First-principles data

Bi24RhSb7S48 in P1, #1 | HSE | calculated bandgap energy 1.72 eV
Sr3(AsO4)2 in R-3m | HSE | calculated bandgap energy 6.23 eV
BaSr3Sn4O12 in Pm | DD-r²SCANH with spin-orbit coupling | calculated bandgap energy 4.44 eV
Sr3Al2O6 in I4/mmm, #139 | DD-RSH-CAM with spin-orbit coupling | calculated bandgap energy 5.29 eV; vs measured: Sr3Al2O6 (Pa-3): band gap 6.3 eV
zeta-Fe2N-type W2C | GGA-PBEsol | calculated bandgap energy 0.00 eV; vs measured: band gap 0 eV (orthorhombic, metallic, no gap)
Na2CdSnS4 in I-4 | HSE | calculated bandgap energy 3.07 eV
BaTm2Te4 in Pnma, #62 | HSE (remark: 4f levels left out) | calculated bandgap energy 1.41 eV
Cd2Si2BiP3 in C2, #5 | HSE | calculated bandgap energy 1.18 eV
RbYO2 in R-3m, #166 | DD-r²SCANH with spin-orbit coupling | calculated bandgap energy 6.53 eV
NaGaO2 in Pna21, #33 | an optimally tuned hybrid with spin-orbit coupling | calculated bandgap energy 6.12 eV
BaVN2 in Cmce, #64 | DD-r²SCANH with spin-orbit coupling | calculated bandgap energy 0.83 eV
LiTaTeO6 in R3 | r²SCAN | calculated bandgap energy 3.24 eV
Sr2Sb2O7 in P-1, #2 | r²SCAN | calculated bandgap energy 2.47 eV; vs measured: Sr2Sb2O7 (Imma): band gap 3.86 eV
ordered Mg0.5Hg0.25Cd0.25Se in I-42m, #121 | an optimally tuned hybrid with spin-orbit coupling | calculated bandgap energy 2.46 eV
Lu2Hf2O7 in C2/m, #12 | r²SCAN | calculated bandgap energy 4.60 eV
Rb2Pd3S4 in Fddd, #70 | r²SCAN | calculated bandgap energy 1.47 eV
In5As3Se3 in Pmm2 | HSE | calculated bandgap energy 0.86 eV
Ag16Cu8AsP7S32 in I-4, #82 | r²SCANh | calculated bandgap energy 1.99 eV
zinc-blende MgTe | HSE | calculated bandgap energy 3.32 eV; vs measured: band gap 3.4 eV (zincblende, direct, low temperature)
Zr2TaTe6 in C2/m, #12 | rev-vdW-DF2 | calculated bandgap energy 0.00 eV
Ba16CrGe16Si15 in R3 | HSE | calculated bandgap energy 0.00 eV
CaZn3 in Cmcm, #63 | r²SCAN | calculated bandgap energy 0.00 eV
CaZrO3 in R3c, #161 | HSE | calculated bandgap energy 6.09 eV
Na3AlTe3 in P21/c, start: r²SCAN | GW (G0W0 from r²SCAN) | calculated bandgap energy 3.74 eV